DFT results

- 3C-silicon carbide, Ni substituting for Si (Ni_Si), charge state +2, free-carrier scattering neglected, defect concentration 1 × 10²⁰ cm⁻³: PBEsol (partly with r²SCAN force constants) + T-matrix and Boltzmann transport (remark: the same calculation in r2SCAN missed its lab check on dopants that give free carriers; the defect's scattering is probably a little low; may not be converged in the phonon mesh; from a small supercell, whose images affect the defect strongly) relative reduction in κph (300 K) 53 %, Δ(1/κ) at 300 K 2.3 m K/kW
- gallium arsenide (GaAs), C substituting for As (C_As), charge state -1, free-carrier scattering neglected, defect concentration 1 × 10²⁰ cm⁻³: HSE06 (partly with r²SCAN force constants) + T-matrix and Boltzmann transport (remark: the same calculation in r2SCAN missed its lab check on dopants that give free carriers; the defect's scattering is probably a little low) relative reduction in κph (300 K) 29 %, Δ(1/κ) at 300 K 8.8 m K/kW
- beta-silicon nitride, As interstitial (As_i), q = +2, spin 1/2, defects at 1×10²⁶ m⁻³, phonon-electron scattering omitted, mean over crystal directions: HSE06 (partly with r²SCAN force constants) + T-matrix and Boltzmann transport (remark: the same calculation in r2SCAN missed its lab check on dopants that give free carriers; the defect's scattering is probably a little low; leaves out scattering by the defect's spin or reorientation; this method makes the pure crystal's conductivity far too high; a defect's relative effect may be much too large; rough, as an atom is too loosely held to be harmonic) relative reduction in κph (300 K) 41 %
- magnesium oxide (MgO), H interstitial (H_i), charge state -1, free-carrier scattering neglected, defect concentration 1 × 10²⁰ cm⁻³: PBEsol (partly with r²SCAN force constants) + T-matrix and Boltzmann transport (remark: the same calculation in r2SCAN missed its lab check on dopants that give free carriers; the defect's scattering is probably a little low) relative reduction in κph (300 K) 25 %, Δ(1/κ) at 300 K 6.0 m K/kW